Simulation summary

According to LAK on r2SCAN geometries, an O vacancy (charge +1; the missing O was bonded to 1 In, 1 Ga and 1 Zn; nearest metals In at 1.8 Å, Zn at 2.0 Å, Ga at 2.8 Å, In at 3.6 Å and Zn at 4.0 Å) in low-density amorphous InGaZnO4 (4.75 g/cm³) (remark: not checked against measurements; a learned potential made the glass; this form is never the stable one in HSE06) has a standard deviation of the whole ESR pattern from In, Ga and H hyperfine splittings of 422.9 mT, a standard deviation of the whole ESR pattern from In, Ga and H hyperfine splittings (without the nucleus that adds most) of 2.2 mT and a participation ratio of the spin (as a share of a cell of about 170 atoms) of 0.033.